Computed values

At the a mean-field microkinetic model on RPBE//rev-vdW-DF2 (worse than guessing on published processes) level, thermal ALD, film: Mo3Si, starting surface: Mo3Si(110), Si-terminated, pulse sequence: Mo(PF3)6, SiH3CH3 (doses: 10 Pa for 2 s then 100 Pa for 10 s, with 5 s purges) (remark: this model missed its lab check; saturation is unsure, as dense layers rebuild the surface; no growth of Mo3Si, with solid C favoured; that may be false, as this functional puts deposition too far uphill; not yet steady) shows a net Mo gain per ALD cycle at a substrate temperature of 100 °C of 0.00 atoms/nm², a net Si gain per ALD cycle at a substrate temperature of 100 °C of 0.019 atoms/nm², a net Mo gain per ALD cycle at a substrate temperature of 200 °C of 0.00 atoms/nm² and a net Si gain per ALD cycle at a substrate temperature of 200 °C of 0.00 atoms/nm².